Simulation summary

Formula; Space group; Functional; E_vac − EF [eV]
(0001) hexagonal Re3Co surface; P6_3/mmc; r²SCAN; 5.2